DFT results

## Cd5HgS4Te2 (space group P1, triclinic), neutral S monovacancy (site 4 of 4), relative to the pure elements, supercell of 24 atoms
PBEsol results
formation energy E_f: 1.52 eV